Computed values

When BaAu₄In₂Ga (R3̄m) is calculated with r2SCAN, the 450 nm reflectance is 69 %, the 550 nm reflectance is 72 %, the 633 nm reflectance is 66 % and the 650 nm reflectance is 65 %.
When Ba₂Au₃AlSn₄ (P4̄m2) is calculated with r2SCAN, the 450 nm reflectance is 52 %, the 550 nm reflectance is 54 %, the 633 nm reflectance is 53 % and the 650 nm reflectance is 53 %.
When Ni3Zn5 (I4/mmm) is calculated with r2SCAN, the 450 nm reflectance is 44 %, the 550 nm reflectance is 47 %, the 633 nm reflectance is 59 % and the 650 nm reflectance is 61 %.
We ran r2SCAN on Zr₇In₃N₂ (Cmmm) and found that its 450 nm reflectance is 56 %, its 550 nm reflectance is 52 %, its 633 nm reflectance is 50 % and its 650 nm reflectance is 50 %.
We ran r2SCAN on Ag₃Bi₃AlS₈ (R3̄m) and found that its 450 nm reflectance is 48 %, its 550 nm reflectance is 42 %, its 633 nm reflectance is 38 % and its 650 nm reflectance is 37 %.
We ran r2SCAN on Ba2AgZn3In4 (P-4m2) and found that its 450 nm reflectance is 55 %, its 550 nm reflectance is 54 %, its 633 nm reflectance is 57 % and its 650 nm reflectance is 58 %.
We ran r2SCAN on YAu4 (I4/m) and found that its 450 nm reflectance is 54 %, its 550 nm reflectance is 59 %, its 633 nm reflectance is 59 % and its 650 nm reflectance is 60 %.
We ran r2SCAN on HfRhPd₂ (P4/mmm) and found that its 450 nm reflectance is 59 %, its 550 nm reflectance is 56 %, its 633 nm reflectance is 50 % and its 650 nm reflectance is 49 %.
We ran r2SCAN+rVV10 on La₄ZrN₄ (R3̄m) and found that its 450 nm reflectance is 24 %, its 550 nm reflectance is 14 %, its 633 nm reflectance is 33 % and its 650 nm reflectance is 38 %.
When Hf₄Zr₃ (P6₃/m) is calculated with r2SCAN, the 450 nm reflectance is 58 %, the 550 nm reflectance is 61 %, the 633 nm reflectance is 58 % and the 650 nm reflectance is 58 %.
When monoclinic Ta₆S is calculated with r2SCAN, the 450 nm reflectance is 54 %, the 550 nm reflectance is 55 %, the 633 nm reflectance is 56 % and the 650 nm reflectance is 56 %.
When BaGa3Al4 (P4/mmm) is calculated with r2SCAN, the 450 nm reflectance is 68 %, the 550 nm reflectance is 60 %, the 633 nm reflectance is 64 % and the 650 nm reflectance is 65 %.
We ran r2SCAN on ZrAgAuZn (F4̄3m) and found that its 450 nm reflectance is 51 %, its 550 nm reflectance is 47 %, its 633 nm reflectance is 48 % and its 650 nm reflectance is 50 %.
We ran r2SCAN on Y₃S₂ (R3̄m) and found that its 450 nm reflectance is 37 %, its 550 nm reflectance is 52 %, its 633 nm reflectance is 55 % and its 650 nm reflectance is 55 %.
When YRh₆In₅ (Cmmm) is calculated with r2SCAN, the 450 nm reflectance is 48 %, the 550 nm reflectance is 49 %, the 633 nm reflectance is 49 % and the 650 nm reflectance is 49 %.
We ran r2SCAN+rVV10 on SrY₃Se₄ (Cmmm) and found that its 450 nm reflectance is 5 %, its 550 nm reflectance is 34 %, its 633 nm reflectance is 61 % and its 650 nm reflectance is 65 %.
We ran r2SCAN on ScTi₂Ni₄Ge₄ (Immm) and found that its 450 nm reflectance is 51 %, its 550 nm reflectance is 56 %, its 633 nm reflectance is 53 % and its 650 nm reflectance is 52 %.
When BaRhPtBi₂ (P2₁/m) is calculated with r2SCAN+rVV10, the 450 nm reflectance is 39 %, the 550 nm reflectance is 47 %, the 633 nm reflectance is 53 % and the 650 nm reflectance is 54 %.
We ran r2SCAN on Zr5Pb3Sb (P63/mcm) and found that its 450 nm reflectance is 47 %, its 550 nm reflectance is 43 %, its 633 nm reflectance is 50 % and its 650 nm reflectance is 52 %.
We ran r2SCAN on La₂Ga₂Al (P4/mbm) and found that its 450 nm reflectance is 56 %, its 550 nm reflectance is 59 %, its 633 nm reflectance is 60 % and its 650 nm reflectance is 60 %.
When Y8As4PS3 (R-3m) is calculated with r2SCAN, the 450 nm reflectance is 29 %, the 550 nm reflectance is 24 %, the 633 nm reflectance is 21 % and the 650 nm reflectance is 19 %.
When Fe₄CoSiB₂ (I4/mcm) is calculated with r2SCAN, the 450 nm reflectance is 51 %, the 550 nm reflectance is 52 %, the 633 nm reflectance is 51 % and the 650 nm reflectance is 51 %.
When TiMnIr₂ (P4/mmm) is calculated with r2SCAN, the 450 nm reflectance is 61 %, the 550 nm reflectance is 60 %, the 633 nm reflectance is 58 % and the 650 nm reflectance is 58 %.
When Sc₄GeSiC (Cmcm) is calculated with r2SCAN, the 450 nm reflectance is 43 %, the 550 nm reflectance is 48 %, the 633 nm reflectance is 49 % and the 650 nm reflectance is 50 %.
We ran r2SCAN on Y₃RhPd₂ (P4/mmm) and found that its 450 nm reflectance is 35 %, its 550 nm reflectance is 46 %, its 633 nm reflectance is 56 % and its 650 nm reflectance is 58 %.
When Mg₂Ru₅B₄ (Pbam) is calculated with r2SCAN, the 450 nm reflectance is 48 %, the 550 nm reflectance is 49 %, the 633 nm reflectance is 49 % and the 650 nm reflectance is 49 %.
When AgZnAl₂ (R3̄m) is calculated with r2SCAN, the 450 nm reflectance is 77 %, the 550 nm reflectance is 74 %, the 633 nm reflectance is 77 % and the 650 nm reflectance is 78 %.
When ScTaCoRu (F4̄3m) is calculated with r2SCAN, the 450 nm reflectance is 52 %, the 550 nm reflectance is 51 %, the 633 nm reflectance is 50 % and the 650 nm reflectance is 50 %.
We ran r2SCAN on MgZn₁₀In (Pmmm) and found that its 450 nm reflectance is 83 %, its 550 nm reflectance is 80 %, its 633 nm reflectance is 80 % and its 650 nm reflectance is 80 %.
When BiTh2N2 (I4/mmm) is calculated with r2SCAN, the 450 nm reflectance is 30 %, the 550 nm reflectance is 21 %, the 633 nm reflectance is 15 % and the 650 nm reflectance is 14 %.
When SrAu₃Ge (I4mm) is calculated with r2SCAN, the 450 nm reflectance is 56 %, the 550 nm reflectance is 65 %, the 633 nm reflectance is 67 % and the 650 nm reflectance is 66 %.
We ran r2SCAN on TaRu₂ (Pnma) and found that its 450 nm reflectance is 57 %, its 550 nm reflectance is 58 %, its 633 nm reflectance is 57 % and its 650 nm reflectance is 57 %.